Formula & Case & Functional & Remark & Mean Br-Al ICOHP (added Br bonded to 2 Al) [eV] & Mean Br-Al bond order ICOBI (added Br bonded to 2 Al) \\
\hline
initially bare Al(100), after adsorbing 3.1 Br per nm² & 1.27 nm² cell & r2SCAN+rVV10 & a rebuilt layer, which a real surface needn't reach; from a provisional projection & -3.72 & 0.53 \\